DFT results

With B2GP-PLYP-D3(BJ)//ωB97X-D3(BJ), we obtain for gaseous BH2 (name: boron dihydride) (remark: not checked against measurements) a vertical ionization energy of 9.02 eV and a vertical electron affinity of 0.12 eV. Calculations on the gas-phase reaction e + RhFCl2 → RhFCl + Cl⁺ + 2e with B2GP-PLYP-D3(BJ)//ωB97X-D3(BJ) (remark: not checked against measurements) yield a thermochemical threshold energy at 0 K of 14.89 eV. With r²SCAN+rVV10, we obtain for the reaction O-Zr(NEtMe)3* + NH3 → O-Zr(NH2)(NEtMe)2* + HNEtMe (co-reactant's ligand exchange; following O-H* + Zr(NEtMe)4 → O-Zr(NEtMe)3* + HNEtMe; the grafted Zr is bonded to one O and one OH of the surface) on α-cristobalite SiO2(101) with single silanols (one OH per surface Si) at 4.9 per nm² (lateral cell area of 1.63 nm²) a zero-point correction to the activation barrier (from the adsorbed state) of -0.02 eV, a zero-point correction to the transition-state energy (relative to the separated reactants) of 0.04 eV, a zero-point correction to the adsorption energy before reaction of 0.06 eV and a zero-point correction to the reaction energy (from the separated reactants to the separated products) of 0.05 eV. With r²SCAN ΔSCF on r²SCAN+rVV10 geometries, we obtain for a surface F atom (bonded to Ga of the adsorbate; 1.1 Å below the adsorbate-free surface's top heavy atom) beside reacted GaEt3 (split into C4H10FGa (with F from the slab, with no bond to the surface) and C2H5 (on Si)) on Si(100)-(2×1) with the dangling bond of every dimer atom saturated by one F (at a coverage of 0.85/nm²) (remark: its lab check passed, but had no case like this; other products may be lower) a core-level F 1s binding energy (from the vacuum level of the adsorbate-free surface, calibrated to one measured line) of 689.96 eV. With LAK ΔSCF on r²SCAN geometries, we obtain for an O atom (neighbours Zn at 1.88 Å (which has 4 O), Zn at 1.99 Å (4 O), Zn at 2.03 Å (4 O), Zn at 2.09 Å (4 O); 3.8 Å from the defect) at an O vacancy (charge 0; the missing O was bonded to 2 Ga and 2 Zn; nearest metals Ga at 1.4 Å, Ga at 1.6 Å, Zn at 2.1 Å, Zn at 2.5 Å and Zn at 3.3 Å) in a-InGaZnO (In:Ga:Zn = 1:3:6) (remark: not checked against measurements; a learned potential made the glass) a core-level O 1s binding-energy shift (relative to its element's mean in the defect-free film) of -0.33 eV. With r2SCAN, we obtain for a Zn atom (bonded to 4 O at 1.94 to 2.10 Å) (the lower in coupling of 2 such) in amorphous InGaZnO4 of low density (5.24 g/cm³) (defect-free, quenched sample 6) (remark: such values missed their lab check; a learned potential made the glass; the sign means little, as η is near 1) a quadrupole coupling C_Q of ⁶⁷Zn of 17.4 MHz and a field-gradient asymmetry η of 0.90. Calculations on Re at the Σ7 (321)/[-111] symmetric tilt GB in bcc Mo (one Mo atom replaced by solute per 0.93 nm² of GB, 2.0 Å from the boundary plane) with r2SCAN (remark: this method missed its lab check) yield a segregation energy from a substitutional site in bulk Mo (negative if bound) of -0.14 eV. Calculations on the D023 Al3Zr(114) / 7.7 F atoms per nm² / D023 Al3Zr(114) junction (aligned leads with parallel close-packed rows, layers given bottom to top) with r²SCAN + Landauer transport (remark: this method missed its lab check on sharp joins of pure metals; an idealized interface) yield a specific resistance of 2.89 fΩ m², a mean electron reflection probability of 52.4 % and a Landauer conductance per area of 0.1813 ×10¹⁵ S/m². With HSE06 (partly with r²SCAN force constants) + T-matrix and Boltzmann transport, we obtain for a Ta atom occupying a C lattice site (Ta_C) in 4H-carborundum (4H structure, tantalum relaxes away from the quasi-cubic carbon site, net charge +1, 1 × 10^20 defects/cm^3, ignoring scattering by free carriers, mean over all directions) (remark: the same calculation in r2SCAN missed its lab check on dopants that give free carriers; the defect's scattering is probably a little low; from a small supercell, whose images affect the defect strongly) a lattice thermal conductivity at 200 K of 144 W/(m K), a lattice thermal conductivity at 400 K of 85.5 W/(m K) and a lattice thermal conductivity at 600 K of 65.8 W/(m K). Calculations on an O atom (bonded to 1 In and 2 Ga at 1.82 to 2.18 Å) in amorphous In-Ga oxide (In:Ga = 1:1) (defect-free, quenched sample 3) with LAK on r²SCAN geometries (remark: such values missed their lab check; a learned potential made the glass) yield a quadrupole coupling C_Q of ¹⁷O of 4.26 MHz. With r2SCAN, we obtain for interstitial O (O_i) in monoclinic gallium sesquioxide (charge +1, at a 3-fold site of O, C1 symmetry, atom: the defect's O, with 1 O and 1 Ga as neighbours) an on-site force constant (stiffest axis, with all other atoms held) of 41.6 eV/Å², an on-site force constant (middle axis, with all other atoms held) of 8.64 eV/Å² and an on-site force constant (softest axis, with all other atoms held) of 4.24 eV/Å². With r2SCAN, we obtain for interstitial Ti in ferroelectric LiTaO3 (space group R3c) (remark: the spin is unsure; a lower state may be missing; the guest may have taken a host atom's site) a unpaired electrons (charge +4) of 0.0, a unpaired electrons (charge +3) of 1, a unpaired electrons (charge +1) of 1, a unpaired electrons (charge 0) of 0.0, a local moment on the Ti atom (charge +3, in its PAW sphere) of 0.75 μB and a local moment on the Ti atom (charge +1, in its PAW sphere) of 0.72 μB. Calculations on H adatom on Ru(0001) precovered with 5.9 Cl atoms per nm² (lateral cell area: 1.02 nm²) with rev-vdW-DF2 yield a shortest bond from adsorbate H to surface Ru of 1.83 Å. Calculations on the Sc-Sn compound ScSn2 (space group I4_1/amd) (structure optimized with r2SCAN) with LAK yield a product ρλ of resistivity and mean free path (constant mean free path, along a) of 13.7 ×10⁻¹⁶ Ω m², a product ρλ of resistivity and mean free path (constant mean free path, along c) of 33.8 ×10⁻¹⁶ Ω m² and a product ρλ of resistivity and mean free path (constant mean free path, from the conductivity's mean over directions) of 17.1 ×10⁻¹⁶ Ω m². With HSE06, we obtain for a Fe atom occupying an Al lattice site (Fe_Al) in corundum (aluminum(III) oxide) (charge -2, spin 3/2, about C3 symmetry, nucleus: Al with 6 O at 1.80 to 2.09 Å, 2.76 Å from the atom with the most spin, mean of 3 alike) a quadrupole coupling eQVzz/h of ²⁷Al of -3.22 MHz, a field-gradient asymmetry η of 0.82, a net spin on the atom (in its Voronoi cell) of -0.001 electrons and a net p spin on the atom (in its PAW sphere) of -0.001 electrons. With CCSD(T)//ωB97X-D3(BJ), we obtain for dissociative electron capture by gaseous NbO(OH) to form the NbO⁻ anion and neutral OH (remark: not checked against measurements; some of this molecule's thresholds have a large triples correction) a thermochemical threshold energy at 0 K of 3.41 eV. With r²SCAN+rVV10, we obtain for the reaction Si-O + HF → Si-F + H-O of one molecule with one Si-O bond in phosphosilicate glass with one P to eight Si (modelled as Si32P4O74) (at one 1.6 Å bond picked as typical, with the attacked Si bonded to 4 O, and the leaving O to 2 Si at an angle of 156° to the bond, with the molecule beside it, before it reacts) (remark: the glass is a bond-switching model) a Bader charge of the attacked Si of 3.29 e, a Bader charge of the leaving O of -1.63 e, a Bader charge of the molecule's F of -0.80 e and a Bader charge of the transferred H of 0.76 e. Calculations on Te-doped GaAs (F-43m, 3.4×10²⁰ cm⁻³, 1.56% of As sites substituted) (non-SOC calculation, ordered array of neutral impurities, host at its undoped r2SCAN lattice constants) with TASK on r²SCAN geometries (remark: not checked against measurements) yield a number of free electrons per dopant of 1. With ωB97X-D3(BJ), we obtain for gaseous AsH2(NHtBu)⁺ (doublet, cation of: (tert-butylamino)arsine) (remark: the ion is at best metastable) a As-H distance (center to ligand) of 1.511 Å, a As-N distance of 1.826 Å, a H-As-H angle of 101 degrees, a smallest H-As-N angle of 96 degrees and a largest H-As-N angle of 99 degrees. With r²SCAN+rVV10, we obtain for one Sc atom on a perfect, vacancy-free 1T-PtSe2 ML sheet (freestanding) (adsorption minimum, periodically repeated 48-atom sheet) a highest filled level relative to the vacuum (on the atom's side) of -4.99 eV and a lowest empty level relative to the vacuum (on the atom's side) of -4.55 eV. Calculations on the reaction Al(EtCp)* → Al* + (EtCp)* on Al-terminated RuAl(100) with harmonic transition-state theory on rev-vdW-DF2 (remark: this method missed its lab check on barriers; DFT didn't follow the whole path) yield a log10 of the forward rate constant in s⁻¹ (200 °C) of 9.9, a log10 of the forward rate constant in s⁻¹ (300 °C) of 10.2, a log10 of the forward rate constant in s⁻¹ (400 °C) of 10.4, a log10 of the backward rate constant in s⁻¹ (300 °C, per site at unit coverages) of 6.6 and a log10 of the reaction probability per collision from the gas (300 °C) of -0.1. Calculations on an ordered monolayer of the thiol C11H24S (R-SH → RS* + ½ H2, R = undecyl) on pristine W(110) (molecules packed at 3.54 per nm², 1 to a cell) with optB88-vdW on rev-vdW-DF2 geometries (remark: not checked against measurements) yield a reaction energy per molecule (from the uncoated surface and the gas, negative if favourable) of -3.61 eV. With scalar-relativistic r²SCAN, we obtain for the Sc + Ni system (two neutral atoms in free space) (minimum-energy electronic state among those found) an energy of the next electron configuration found above the lowest (0.4 Å apart) of 0.65 eV, an energy of the next electron configuration found above the lowest (0.45 Å apart) of 0.34 eV, an energy of the next electron configuration found above the lowest (0.5 Å apart) of 0.94 eV, an energy of the next electron configuration found above the lowest (0.7 Å apart) of 0.85 eV, an energy of the next electron configuration found above the lowest (0.8 Å apart) of 0.75 eV and an energy of the next electron configuration found above the lowest (0.9 Å apart) of 0.66 eV. With PBE0-D3(BJ)//ωB97X-D3(BJ), we obtain for the gas-phase dissociative ionization e⁻ + Nb(NtBu)Cl → NbCl + NtBu⁺ (rearranged) + 2 e⁻ (remark: not checked against measurements) a thermochemical threshold energy at 0 K of 11.19 eV.